Task: estimate the LAK on r2SCAN geometries result for 4H-SiC (P63mc) with V on 2.78% of the C sites (1.3×10²¹ cm⁻³) (periodic array of neutral dopants, site beside 4 Si (hexagonal), at the undoped r2SCAN lattice, site symmetry m, no spin-orbit coupling) (remark: not checked against measurements; another form is close in energy, and other methods may prefer it).
Answer: magnetic moment per dopant 1 μB, magnetic moment on V 0.80 μB and magnetic moment on V's neighbors -0.02 μB

Task: estimate the LAK on r2SCAN geometries result for an O atom (bonded to 2 In and 2 Zn; 3.15 Å from the defect) at an O vacancy with one H 2.1 Å away (charge -1; as H on metal; the missing O was bonded to 3 In and 1 Zn; the metals nearest to the vacant site are Zn at 1.7 Å, In at 1.7 Å, In at 2.1 Å, In at 2.6 Å and Zn at 3.6 Å) in amorphous In-Ga-Zn oxide (In:Ga:Zn = 2:1:2) (remark: such values missed their lab check; a learned potential made the glass; it may ionize in a larger cell; metals trap two of the electrons, and in HSE06 such forms are almost never as stable as charge +1).
Answer: quadrupole coupling C_Q of ¹⁷O -2.08 MHz

Task: estimate the r2SCAN molecular dynamics result for the recoil ejection of H from the surface of clean Si(100)-p(2×2) buckled-dimer surface after addition of 6.8 HBr per nm² (kick along the outward normal to the H atom, which has 1 H-Si bond to the surface and lies 1.61 Å below the highest atom, 1.18 nm² cell at 0 K, one trajectory after a recoil of 4.032 eV).
Answer: greatest force pulling the H back 2.96 eV/Å, rise of the H at the greatest force 1.60 Å, angle of its flight from the normal (as the H comes clear) 10 degrees, kinetic energy of its lateral motion (as the H comes clear) 0.01 eV, kinetic energy of the slab (as the H comes clear) 0.10 eV and largest displacement in the slab (as the H comes clear) 0.19 Å

Task: estimate the RPBE on r2SCAN+rVV10 geometries result for Sr adatom on freestanding 1H-MoS2 (monolayer) with one Mo atom substituted by Re (remark: not checked against measurements).
Answer: barrier to pass through the sheet from where it lands 7.85 eV

Task: estimate the HSE06 result for In on C's site in C in Fd-3m (charge 0, spin 1/2, about C3v symmetry, nucleus: C with 4 C at 1.52 to 1.55 Å, 5.41 Å from the atom with the most spin, mean of 3 alike).
Answer: isotropic ¹³C hyperfine coupling a 5.25 MHz, axial ¹³C hyperfine coupling b (A∥ = a + 2b) 1.22 MHz, net spin on the atom (in its Voronoi cell) 0.008 electrons, net s spin on the atom (in its PAW sphere) 0.001 electrons and net p spin on the atom (in its PAW sphere) 0.005 electrons

Task: estimate the r2SCAN+rVV10 result for substitutional defect (CH2)_N in an unsupported h-BN monolayer (remark: the same atoms are lower as another defect; such values missed their lab check).
Answer: transition level above valence band (+1/0) 1.82 eV, transition level relative to the vacuum level (+1/0) -4.22 eV, transition level above valence band (0/-1) 2.28 eV and transition level relative to the vacuum level (0/-1) -3.77 eV

Task: estimate the ωB97M-V/C-PCM//B3LYP-D4 result for the cleavage of the Si–N bond of the silicon nitride cluster model Si(NH2)2(OH)-NHSiH3 by H3PO4 in aqueous solution (4 further explicit waters, etchant at 1 mol/L, associative path) (remark: this method missed its lab check).
Answer: Gibbs energy of the fourth intermediate relative to the separated reactants (adduct, 25 °C) -41.2 kJ/mol, Gibbs energy of the fifth transition state relative to the separated reactants (2 H transfers, 25 °C) -16.9 kJ/mol, Gibbs energy of the fifth intermediate relative to the separated reactants (adduct, 25 °C) -67.7 kJ/mol, Gibbs energy of the sixth transition state relative to the separated reactants (Si-N breaks, 25 °C) -35.3 kJ/mol and Gibbs energy of the product complex relative to the separated reactants (25 °C) -88.7 kJ/mol

Q: What does optB88-vdW//rev-vdW-DF2 give for the reaction SiH(CH3)3* → SiH(CH3)2* + CH3* on Ru(0001) precovered with 3.1 Me-amd per nm² (1.59 nm² cell, Me-amd: N,N'-dimethylacetamidinate) (remark: the same calculation in rev-vdW-DF2 missed its lab check on clean surfaces' barriers; the barrier may be too high, as the path starts above the reactants' lowest state; the barrier may be too low, as DFT didn't follow the whole path)?
A: The activation barrier from the adsorbed reactant is 2.50 eV and the energy of the transition state relative to the gas-phase reactant is 1.95 eV.

Q: What does ωB97M-V/SMD//B3LYP-D4 give for the first transition state in the aqueous cleavage of the Si-C bond of Si(OH)F2-CH3 (a cluster model of a low-k organosilicate) by two HF (3 further explicit waters, etchant at 1 mol/L, its parts already together, associative path; at this point: 2 Si-F bonds form and 3 H transfers) (remark: a structure keeps a stray imaginary mode)?
A: The Si-C Wiberg bond order (bond to the leaving group) is 0.77, the intrinsic atomic orbital charge on the central Si is 1.87 e and the intrinsic atomic orbital charge on the leaving C is -0.92 e.

Q: What does harmonic transition-state theory on rev-vdW-DF2 give for the reaction Rh(MeCp)(chd)* → Rh(MeCp)* + chd* on Rh(100) (chd: 1,3-cyclohexadiene) (remark: this method missed its lab check on barriers; a ligand is bound by another atom than usual; an adsorbate's ring lies on the surface, and has nearly left its metal; the path may rise further; only an estimate, as no saddle converged)?
A: The log10 of the backward rate constant in s⁻¹ (300 °C, per site at unit coverages) is -15.9.

Q: What does r²SCAN give for a W interstitial defect in zinc-blende GaAs in F-43m (net spin 3 μB at charge +3 and 2 μB at charge +2) (remark: one charge would lose its carrier to a band; this method missed its lab check)?
A: The transition level above valence band (+3/+2) is -0.15 eV and the transition level below conduction band (+3/+2) is 1.11 eV.

Task: estimate the HSE06 ΔSCF on r2SCAN geometries result for the nearest metal to an H on metal at an O vacancy holding one H (charge -1; with two electrons trapped on metals) in amorphous In-Ga-Zn-O (In:Ga:Zn = 10:1:1) (remark: not checked against measurements; a learned potential made the glass; most sites may ionize in a larger cell; some sites aren't minima in HSE06; some sites include a lasting rearrangement of the glass; most sites are probably less stable than at charge +1).
Answer: scatter (1σ) of the core-level In 3d binding-energy shift (over 17 sites where that is In) 0.26 eV

Q: What does PBEsol on rescaled r2SCAN geometries give for an additional Br atom in a-Ta36Si14N50 (in one cell, at the most stable site, with nearby atoms Ta 2.74, N 2.83, Si 2.86, Ta 2.88, N 2.94, Ta 2.95, N 3.00, Ta 3.06, Ta 3.14, Ta 3.46 Å away, without zero-point energy) (remark: not checked against measurements; a most stable site has a host atom moved to another place, and a lower one may have been missed; a learned potential made the glass)?
A: The solution energy at the most stable site (per atom, from Br2 gas) is -0.52 eV.

Task: estimate the r²SCAN result for a Cl interstitial defect in RuTi in Pm-3m (most stable site, Cl next to 2 Ru and 4 Ti).
Answer: vibrational energy ħω of Cl in the fixed host (lowest of three modes) 39 meV, vibrational energy ħω of Cl in the fixed host (middle of three modes) 39 meV and vibrational energy ħω of Cl in the fixed host (highest of three modes) 70 meV

Task: estimate the r²SCAN result for an O atom (bonded to 2 Ga and 1 Zn; to 2 Ga and 2 Zn without the defect; 1.98 Å from the defect) at an O vacancy holding one H (charge +1; as H on metal; the missing O was bonded to 3 Ga; nearest metals Ga at 1.9 Å, Ga at 2.0 Å, Ga at 2.1 Å, Ga at 3.0 Å and Ga at 3.5 Å) in amorphous Ga-Zn oxide (Ga:Zn = 5:1) (remark: such values missed their lab check; a learned potential made the glass).
Answer: quadrupole coupling C_Q of ¹⁷O 5.71 MHz and field-gradient asymmetry η 0.32

Task: estimate the r2SCAN-D4//ωB97X-D3(BJ) result for the gas-phase oxidative addition IrCl3 + SiH2Cl2 → IrH(SiHCl2)Cl3 (remark: the same calculation in ωB97M-V missed its lab check on transition metals' reaction enthalpies; a species has a lower, rearranged form; strong spin-orbit coupling is left out; a species is a high-lying triplet, not what would really form).
Answer: reaction enthalpy at 298 K -128.1 kJ/mol